Ca3 O6 S1 (space group R3̄) was studied in r2SCAN meta-GGA, where its formation energy equals -2.42 eV/atom. Within r2SCAN+rVV10, Cs2Te3 (space group Cmc21) is found to have a formation energy of -0.92 eV/atom.